- GeClF3 [Cmc21], P = 4 GPa: r2SCAN-L calculated band gap Eg 4.72 eV
- NaCl-type GaN: DD-RSH-CAM calculated band gap Eg 2.45 eV [expt.: GaN (hexagonal, P63mc): band gap 3.44 eV (298 K)]
- In4Al3NP6 [R3m]: PET-OMat-S (machine-learned potential) (remark: without LO-TO splitting) highest optical phonon frequency at Γ 498 cm-1
- SrPbW2O8 [I-4], with the lattice vectors of BaSrW2O8: GAM mh* (harmonic average over directions) 2.644 mₑ
- Pt5AlGe [P4/mmm]: DFT-HSE06 softest optical mode frequency at q = 0 (negative if unstable) 70.41 cm-1
- In2AlGaSe6 [R3m], +1.5% strain applied along the [11-20] axis: PET-MAD-S 1.6+D3(BJ) (machine-learned potential) volume 25.5 Å3/atom
- MgCdS2 [P4/mmm]: SCAN calculated band gap Eg 0.61 eV
- NaHSe [P4/nmm]: BEEF-vdW (remark: doubtful: it relaxed to a cell whose proportions differ from the given one's by over 8%) effective mass of electrons 0.35 mₑ
- Nb2V2Pt [Pm], Pm order with 52% unlike pairs: DFT (LDA) D(E) averaged from about 0.4 eV below to about 0.4 eV above EF 1.135 states/eV per atom
- CsCoC4O4 [I-4], -1.5% biaxial strain in the (001) plane: DFT-r2SCAN volume 18.2 Å3/atom
- TiNbW2Al12 [Pmmm]: DFT-r2SCAN lattice parameter along the a axis 3.804 Å, cell parameter along the b axis 7.622 Å, lattice parameter c 8.396 Å, crystallographic density Dx 5.677 g/cm³, average nearest-neighbour interatomic distance 2.685 Å, shortest Al–neighbor distance in the first coordination shell 2.670 Å
- TiCo2Ni [I-4m2]: DFT-r2SCAN (remark: doubtful) crystallographic density Dx 7.963 g/cm³, average nearest-neighbour interatomic distance 2.535 Å, lattice parameter along the a axis 3.643 Å, lattice parameter c 7.053 Å, mean bond length between the Ti site and its 12 nearest neighbours 2.549 Å